Simulation summary

Crystal & System & Functional & Remark & Insertion energy of the intact molecule from the gas phase to a site beside the bond in the empty glass [eV] \\
\hline
Si$_{28}$B$_6$P$_4$O$_{75}$ model of BPSG with three B and two P for every 14 Si & reaction B-O + HBr → B-Br + H-O of one molecule with one B-O bond, at a representative 1.35 Å B–O bond, attacked B coordinated by 3 O, leaving O by 1 B and 1 Si, B–O–Si angle 142° & PBE0-D3(BJ) on r2SCAN+rVV10 geometries & not checked against measurements; the glass is a bond-switching model & -0.06 \\